[r2SCAN meta-GGA] In2Mg3Ba (C2/m): ρλ product along the least favorable axis = 32.6 ×10⁻¹⁶ Ω m²
[r2SCAN meta-GGA] Ga2NiTm (Cmcm): 5d-projected electron count per Tm site in the occupied bands = 2.2, thulium 5d band centre (filled states only, Fermi level at zero) = -2.67 eV, 3d-projected electron count per Ni site in the occupied bands = 8.8, nickel 3d band centre (filled states only, Fermi level at zero) = -2.01 eV, 4s-projected electron count per Ga site in the occupied bands = 1.1, gallium 4s band centre (filled states only, Fermi level at zero) = -6.76 eV
[r²SCAN+rVV10] C22H13F (P21): 2p-projected electron count per C site in the occupied bands = 2.8, centroid of the occupied C 2p PDOS (E_VBM = 0) = -5.03 eV, 1s-projected electron count per H site in the occupied bands = 0.7, centroid of the occupied H 1s PDOS (E_VBM = 0) = -6.08 eV, 2p-projected electron count per F site in the occupied bands = 5.2, centroid of the occupied F 2p PDOS (E_VBM = 0) = -6.44 eV
[r2SCAN meta-GGA] AuCa3Si2 (P21/c): calcium 3d density of states at the Fermi energy per eV per calcium atom = 0.35, gold 5d density of states at the Fermi energy per eV per gold atom = 0.031, silicon 3p density of states at the Fermi energy per eV per silicon atom = 0.17